Calculated properties

Q: What does r2SCAN+rVV10 give for Sb2SeSI2 (#26) (remark: doubtful)?
A: The orientationally averaged effective hole mass (harmonic average) is 0.825 m₀.

Task: estimate the PBEsol result for Ti4CN3 (Pm-3m).
Answer: cell length a 4.227 Å